r2SCAN meta-GGA predicts that MgSiN$_{2}$ [#156] has a mean atomic volume of 10.8 Å³/atom.